DFT results

| Formula | Symmetry | System | Method | Remark | Result |
|---|---|---|---|---|---|
| ordered Hf0.25Zr0.25Ti0.5O2 | C222, no. 21 | - | revPBE | doubtful: it includes the strain energy of another functional's geometry | energy of mixing from HfTiO4 and ZrTiO4 in the I-4m2 structure 0.287 meV/atom |
| ordered ZrGe0.5Si0.5O4 | I-4, no. 82 | neutral Zr-site vacancy (site 1 of 2), 24-atom cell | RPBE | - | net spin moment of the cell 4 μB; largest spin moment on one atom 0.504 μB |
| CdGeN2 | P3m1 | (11-20) surface, 8.2 Å film | MACE-MPA-0 (machine-learned potential) | - | surface energy 0.67 J/m² |
| IrAsI | P3m1 | - | DFT (PBE) | doubtful: it includes the strain energy of another functional's geometry | formation energy -0.02 eV per atom |
| BN | - | sheet | DFT (PBEsol) | - | electron affinity 1.24 eV |
| NiAg3(111) slab | Pm-3m, no. 221 | 9.0 Å film | DFT (PBE) | - | work function 4.64 eV |
| barium zirconate (BaZrO3) | I4/mcm, no. 140 | - | DFT (PBEsol) | - | bulk modulus 157 GPa |
| ordered LiTa0.5Nb0.5O3 | R3, no. 146 | neutral Li-site vacancy (site 1 of 2), 40-atom cell, from the pure elements | DFT (PBEsol) | - | formation energy 5.16 eV |